Calculated properties

compound	space group	case	method	electronic DOS in a window of about ±0.2 eV centered on the Fermi energy [states/eV per atom]
Sr₃Mg₂Al₄	C2/m	(010)-oriented surface, 9.6 Å film	DFT (PBEsol)	0.645